At the RPBE level, interfacial Nb in the Rh(111)/Si3N4(0001) coincidence interface (beta polymorph of Si3N4) (one solute atom per 1.56 nm², matched at 25:3 surface cells, rotated by 30°, Si3N4 strained by 2% and 2%) (remark: the same calculation in r2SCAN missed its lab check; an idealized interface, with no sites tried inside the Si3N4; the fracture surfaces are metastable; includes a transfer of charge that parted faces wouldn't have) shows a Rice-Wang ΔW_sep per solute, solute retained on the cleaved Si3N4 surface (< 0 embrittling) of 2.65 eV.
According to DFT-r2SCAN, Al substituting for Mo at the coincidence interface of tetragonal MoSi2(110) with N-terminated TiN(111) (one solute atom per 0.71 nm², matched at 4:9 surface cells, rotated by 0.1°, TiN strained by 0.9% and 0.6%) (remark: this method missed its lab check; an idealized interface, with no sites tried inside the TiN; a lower, rearranged form isn't counted; the fracture surfaces are metastable) has a Rice-Wang ΔW_sep per solute, solute retained on the cleaved MoSi2 surface (< 0 embrittling) of -1.00 eV and a ΔW_sep (solute on the MoSi2 fracture surface) of -0.23 J/m^2.
At the DFT-PBEsol level, P-for-Ru substitution at the coincidence-site-lattice interface of RuAl(110) with O-terminated α-quartz SiO2(0001) (one solute atom per 1.26 nm², matched at 10:6 surface cells, rotated by 0°, SiO2 strained by 1.1% and -1%) (remark: the same calculation in r2SCAN missed its lab check; an idealized interface, with no sites tried inside the SiO2; the partner has distorted; the interface was relaxed in a higher electronic state; the conductor would break within itself first; the fracture surfaces are metastable; the bare oxygen-rich face may have a lower form) shows a Rice-Wang ΔW_sep per solute, solute retained on the cleaved RuAl surface (< 0 embrittling) of 0.19 eV.
At the RPBE level, manganese at the coincidence interface joining Ir(111) to bcc Ta(110) (one solute atom per 0.77 nm², matched at 6:5 surface cells, rotated by 19.5°, Ta strained by 0.8% and -1.3%) (remark: the same calculation in r2SCAN missed its lab check; an idealized interface, with no sites tried inside the Ta; the conductor would break within itself first) shows a Rice-Wang strengthening energy per solute atom (positive = strengthening, negative = embrittling), solute remaining on the Ir surface of -0.22 eV.
At the DFT-r2SCAN level, grain-boundary Pt in fcc Rh, S11 (113)[1-10] symmetric tilt boundary (one solute atom per 0.84 nm²) (remark: only its sign was checked against measurements) shows a free-surface minus interface segregation energy per solute atom (Rice-Wang, negative = embrittling), with the most stable site on either fracture surface of -0.23 eV and a work of separation with solute minus that without, per area (solute at the most stable site of either fracture surface) of -0.04 J/m^2.
At the DFT-r2SCAN level, Mn substituting for Al at the coincidence interface of RuAl(110) with Si-terminated 3C-SiC(111) (one solute atom per 1.64 nm², matched at 13:20 surface cells, rotated by 16.1°, SiC strained by 0.8% and -1.3%) (remark: this method missed its lab check; an idealized interface, with no sites tried inside the SiC) shows a Rice-Wang ΔW_sep per solute, solute retained on the cleaved RuAl surface (< 0 embrittling) of -0.03 eV and a ΔW_sep (solute on the RuAl fracture surface) of 0.00 J/m^2.
According to DFT-PBEsol, Ta_Si at the (113) twin boundary in C54 TiSi2 (one solute atom per 0.72 nm², with a the shortest axis and c the longest) (remark: not checked against measurements; the fracture surfaces are metastable) has a free-surface minus interface segregation energy per solute atom (Rice-Wang, negative = embrittling), with the solute at its as-cleaved surface site of 1.04 eV.
According to r²SCAN+rVV10, interstitial F at the coincidence interface of B20 CoSi(001) with two sheets of graphene (one solute atom per 0.77 nm², matched at 4:15 surface cells, rotated by 15°, graphene strained by 0.8% and -3%) (remark: the same calculation in r2SCAN missed its lab check; an idealized interface, with no sites tried inside the graphene; r2SCAN probably overstates its magnetism; may not be fully relaxed; the host has moments that may be an artifact; the interface was relaxed in a higher electronic state) has a Rice-Wang ΔW_sep per solute, solute retained on the cleaved CoSi surface (< 0 embrittling) of -0.64 eV and a ΔW_sep (solute on the CoSi fracture surface) of -0.13 J/m^2.
According to DFT-r2SCAN, Ti_Al substitutional defect at the coincidence-site interface of Al3Sc(111) and N-terminated WC-structured TaN(0001) (one solute atom per 0.87 nm², matched at 1:4 surface cells, rotated by 0°, TaN strained by -1.6% and -1.6%) (remark: this method missed its lab check; an idealized interface, with no sites tried inside the TaN; a lower, rearranged form isn't counted; may not be fully relaxed; the conductor would break within itself first; the fracture surfaces are metastable) has a Rice-Wang ΔW_sep per solute, solute retained on the cleaved Al3Sc surface (< 0 embrittling) of 1.20 eV and a ΔW_sep (solute on the Al3Sc fracture surface) of 0.22 J/m^2.
At the DFT-r2SCAN level, Hf at the Σ19 (116)[1-10] symmetric tilt grain boundary in bcc Mo (one solute atom per 0.61 nm²) (remark: only its sign was checked against measurements) shows a free-surface minus interface segregation energy per solute atom (Rice-Wang, negative = embrittling), with the most stable site on either fracture surface of 0.29 eV and a work of separation with solute minus that without, per area (solute at the most stable site of either fracture surface) of 0.08 J/m^2.
According to DFT-r2SCAN, interstitial H at the (11-22) twin boundary in WC-type TaN (one solute atom per 0.84 nm²) (remark: not checked against measurements; the host has moments that may be an artifact) has a free-surface minus interface segregation energy per solute atom (Rice-Wang, negative = embrittling), with the most stable site on either fracture surface of -0.64 eV, a work of separation with solute minus that without, per area (solute at the most stable site of either fracture surface) of -0.12 J/m^2 and a surface segregation energy from an interstitial site in bulk TaN, solute at its most stable site on either fracture surface (negative if bound) of -2.15 eV.
At the RPBE level, O on an interstitial site at the (211) twin boundary in C11b-structured WSi2 (one solute atom per 0.85 nm²) (remark: not checked against measurements) shows a free-surface minus interface segregation energy per solute atom (Rice-Wang, negative = embrittling), with the solute at its as-cleaved surface site of -2.54 eV.